Computed values

Calculations on the reaction C4H10N* → C4H9N + H* at a full inhibitor layer of butylamine (bound by BuNH2 → C4H10N* + ½ H2; 5.9 per nm²) on clean (110) surface of molybdenum (1.54 nm² cell) with rev-vdW-DF2//r2SCAN+rVV10 (remark: r2SCAN+rVV10 missed its lab check on layers' densities and losses; a lower path may exist) yield a barrier height of 0.92 eV.
Calculations on a surface Hf atom (bonded to 5 O, and to F of the adsorbate; 1.2 Å below the adsorbate-free surface's top heavy atom) beside reacted ClF3 (split into ClF (on O) and 2 × F (on Hf)) on clean (-111) face of HfO2 in the monoclinic phase (coverage 0.76 per nm²) with r2SCAN ΔSCF on r2SCAN+rVV10 geometries (remark: its lab check passed, but had no case like this; other products may be lower; less sure for a transition metal in a compound) yield a Hf 4f7/2 binding energy shift relative to the substrate peak of 0.36 eV, an initial-state Hf 4f7/2 chemical shift referenced to the substrate signal of 0.17 eV and a Hf 4f7/2 final-state shift vs. the substrate line of 0.19 eV.